Calculated properties

crystal	case	functional	on-site force constant of Ni along the softest direction [eV/Å²]	middle eigenvalue of the on-site force-constant matrix of Ni [eV/Å²]	largest eigenvalue of the on-site force-constant matrix of Ni [eV/Å²]
c-indium oxide	nickel interstitial defect, charge +2, 2 unpaired electrons	HSE06	11.3	11.3	11.7